DFT results

MgIn4Ga4 (No. 139), (001)-oriented surface, 4.7 Å film by DFT-PBEsol -> E_surf 0.55 J/m2
ZrTeS4 (P2/m), sheet, 2 layers by HISS+SOC (remark: doubtful: the k-points may have missed a band edge, or a crossing of bands) -> calculated bandgap energy 1.79 eV
ZrGe (C2/c) by TPSS -> density of states N(E) averaged over approximately E_F ± 0.4 eV 0.379 states/eV per atom
IrNi (R-3m) by DFT-r2SCAN -> a-axis lattice constant 2.655 Å, unit cell dimension c 12.35 Å, theoretical density 16.58 g/cc, average distance from each atom to its closest neighbor 2.566 Å, closest atom–atom distance 2.566 Å